Simulation summary

crystal; case; functional; remark; average ICOHP of the intact Rh–Rh back bonds before surface modification, for a lifted surface Rh that binds 6 added F [eV]; ICOHP averaged over the remaining back bonds to Rh after the modification step, for a lifted surface Rh bonded to 6 of the added F atoms [eV]
clean Rh(111) surface after uptake of 24.1 F atoms/nm²; 0.75 nm² surface cell; r2SCAN+rVV10; "a rebuilt layer, which a real surface needn't reach; from a provisional projection; r2SCAN+rVV10's magnetism here may be an artefact"; -1.31; -0.04